Computed values

We ran DFT-HSE06 on the (101) surface plane of WIr₅Al₄ in P4/mmm, No. 123 (11.4 Å thin film) (remark: doubtful: it includes the strain energy of another functional's geometry) and found that its surface formation energy is 3.0 J m⁻².
When BaAlGaSe₄ in Ama2, No. 40 is calculated with PET-MAD-S 1.6 (machine-learned potential), the isotropic aggregate VS is 1.995 km s⁻¹ and the Debye temperature from elastic wave velocities is 214.0 K.
We ran DFT-PBEsol on AgSn in P6₃/mmc, No. 194 and found that its volume is 22 Å³ per atom.
We ran GAM on a slab cut parallel to the (100) plane of Ca₂Ir₂In (~10 Å thick, indexed on the ordered crystal's axes, outermost Ca replaced by Ba) and found that its workfunction is 2.3 eV.
We ran DFT-r2SCAN on CdAl₄As₂P₂S in Pm, No. 6 and found that its enthalpy of formation is -0.7 eV atom⁻¹.
When hafnium incorporated on the calcium sublattice (Hf(Ca)) (site 1 of 3) in Ca₅Y₃S₈ in R3̄m, No. 166 (1 out of 10) is calculated with SOGGA11 (remark: doubtful: it includes the strain energy of another functional's geometry), the ΔE_sub is 1.4 eV.
We ran r2SCAN+rVV10 on the (101̄0) surface plane of La₃CoAl₃Si₂ in P6̄2m, No. 189 (18.4 Å thin film) and found that its average DOS within approximately ±0.2 eV of the Fermi level is 0.479 states/eV per atom.
When the (100) surface of W2GeSi3 in P21/m (9.1 Å film) is calculated with DFT-PBEsol, the average DOS within approximately ±0.2 eV of the Fermi level is 0.474 states/eV per atom.
We ran DFT (LDA) on PdAsO₄ in I4₁md, No. 109 (remark: doubtful: it includes the strain energy of another functional's geometry) and found that its enthalpy of formation is -1.0 eV atom⁻¹.
When B3P2N in Cmcm is calculated with GW (G0W0 from HSE06), the computed band gap Eg is 0.6 eV.
When InAlPSb in P2₁/m, No. 11 is calculated with DFT-PBEsol (remark: without LO-TO splitting), the highest optical phonon frequency at Γ is 372 cm^-1.
When neutral antisite gold on the palladium sublattice (Au(Pd)) (site 2 of 2) in Pd₃Au in I4/mmm, No. 139 (Au-rich environment, 32 atoms per supercell) is calculated with DFT-r2SCAN, the E_form is -0.2 eV.
We ran DFT-r2SCAN on Cu substituting for Co in CoPtNi2 in I4/mmm (1 in 8) and found that its average DOS within approximately ±0.4 eV of the Fermi level is 0.984 states/eV per atom, its spin polarization near the Fermi level is -71.20 %, its net spin magnetization integrated over the cell is 30.12 μ_B and its largest atomic spin magnetic moment is 2.100 μ_B.
When bismuth incorporated on the germanium sublattice (Bi(Ge)) (next to 5 Ge, 2 Nb and 3 Ta) in TaNb₂Ge₆ in C222, No. 21 (4.17% Bi doping) is calculated with r2SCAN+SOC, the average DOS within approximately ±0.4 eV of the Fermi level is 0.331 states/eV per atom.
We ran DFT-HSE06 on Ag substituting for Cu in PtNiCuAl3 in P3m1 (1 in 6) and found that its average DOS within approximately ±0.4 eV of the Fermi level is 0.212 states/eV per atom.
When PbSe (lead(II) selenide) in P6₃/mmc, No. 194 is calculated with DFT-r2SCAN (remark: doubtful: the gap is so narrow that the bands may be crossed or inverted), the computed band gap Eg is 0.1 eV. Experimentally, PbSe (NaCl type, Fm-3m) has a band gap of 0.26 eV (at L).
When a slab cut parallel to the (101) plane of CdO (cadmium(II) oxide) (about 10 Å thick, with zinc in place of the outermost cadmium) is calculated with HLE17, the computed band gap Eg is 1.8 eV.
When Ge substituting for O in rutile VO2 in P42/mnm (1 in 16) is calculated with DFT-r2SCAN, the ΔE_sub is 3.4 eV.
When antimony incorporated on the selenium sublattice (Sb(Se)) (site 3 of 3) in Nb₂W₂S₅Se₃ in P1, No. 1 (1 out of 6) is calculated with r2SCAN+rVV10, the ΔE_sub is 2.3 eV.
We ran HSE12 on Co2Pd3Ni4 in C2/m and found that its computed band gap Eg is 0.0 eV.
When Pd2NiSb6 in P-31m is calculated with DFT-HSE06, the computed band gap Eg is 0.0 eV.
When Y₁₈Sn₆PTe₁₁ in C2, No. 5 is calculated with DFT-PBEsol, the average DOS within approximately ±0.4 eV of the Fermi level is 0.306 states/eV per atom.
When In₂Al₃As₄Sb in Imm2, No. 44 is calculated with DFT-r2SCAN, the computed band gap Eg is 1.1 eV.
We ran DFT-HSE06 on Ba₂SrPb₂Nb₄O₁₅ in P3m1, No. 156 and found that its volumetric mass density is 6.970 g/cm^3, its ⟨dNN⟩ is 2.055 Å, its length of lattice vector a is 5.725 Å, its c-axis length is 11.65 Å, its average distance between Ba and its 12 nearest neighbours is 2.892 Å and its average distance between Sr and its 12 nearest neighbours is 2.813 Å.